Simulation summary

Task: estimate the r2SCAN+D3(BJ) result for Bi3SbTe6 [Cm].
Answer: electron effective mass 0.12 m₀

Task: estimate the DFT-PBEsol result for orthorhombic Mg2BeB2O6 [Pnn2].
Answer: electron effective mass 0.48 m₀

Task: estimate the PBE+D3(BJ) result for monoclinic TeSe11 [C2].
Answer: electron effective mass 0.09 m₀

Q: What does rev-vdW-DF2 give for a nanosheet of tetragonal MgPbO2 [P4mm] (layer number N = 1)?
A: The electron effective mass is 0.46 m₀.

Q: What does PBEsol+D3(BJ) give for a nanosheet of monoclinic CdMgCl4 [C2/m] (5-layer slab)?
A: The electron effective mass is 0.39 m₀.

Task: estimate the vdW-DF result for Mg4ZnCdO6 [Pm].
Answer: electron effective mass 0.27 m₀

Q: What does PBEsol+D3(BJ) give for rhombohedral Cd4HgS5 [R3m]?
A: The electron effective mass is 0.08 m₀.

Q: What does SCAN give for monoclinic SnPt2S3Se3 [Cm]?
A: The electron effective mass is 0.49 m₀.

Task: estimate the DFT-PBEsol result for monoclinic Bi4O4IBr3 [Pm].
Answer: electron effective mass 0.56 m₀

Q: What does DFT (r2SCAN) give for monoclinic HfZr3Sn4S16 [P2/m]?
A: The electron effective mass is 0.26 m₀.

Q: What does DFT (r2SCAN) give for Sr2TiHfO6 [I4/m] (remark: doubtful)?
A: The electron effective mass is 0.82 m₀.

Task: estimate the GLLB-SC result for a nanosheet of monoclinic Ge2SSe [Pm] (2-layer slab).
Answer: electron effective mass 0.26 m₀

Task: estimate the DFT-PBE result for tetragonal Sr2CaMgF8 [I4/mmm].
Answer: electron effective mass 0.56 m₀

Task: estimate the r2SCAN+D3(BJ) result for Mg4SnSiO8 [F-43m].
Answer: electron effective mass 0.36 m₀

Q: What does DFT (r2SCAN) give for a nanosheet of WMoSe2Te2?
A: The electron effective mass is 0.45 m₀.

Q: What does PBE+D3(BJ) give for a nanosheet of monoclinic WMoS2Te2 [Cm] (layer number N = 1) (remark: doubtful)?
A: The electron effective mass is 1.02 m₀.

Q: What does rev-vdW-DF2 give for a nanosheet of monoclinic SnGeSe2 [P21/m] (2-layer slab)?
A: The electron effective mass is 0.20 m₀.

Q: What does DFT (r2SCAN) give for cubic BaSrZrTiO6 [F-43m]?
A: The electron effective mass is 0.65 m₀.

Task: estimate the rev-vdW-DF2 result for rhombohedral SnBiSbTe4 [R3m] (remark: doubtful: the gap is so narrow that the bands may be inverted).
Answer: electron effective mass 0.10 m₀

Task: estimate the rev-vdW-DF2 result for alpha-molybdic anhydride [Pnma].
Answer: electron effective mass 0.93 m₀

Task: estimate the DFT-PBE result for MgZnAl4O8 [F-43m].
Answer: electron effective mass 0.37 m₀

Task: estimate the DFT (LDA) result for monoclinic Y3In3AlGaN8 [Cm].
Answer: electron effective mass 0.18 m₀

Task: estimate the GLLB-SC result for orthorhombic Zn6SeSTe4 [C222].
Answer: electron effective mass 0.11 m₀

Task: estimate the DFT-PBE result for monoclinic Hf2GeSi3N8 [Pm].
Answer: electron effective mass 0.45 m₀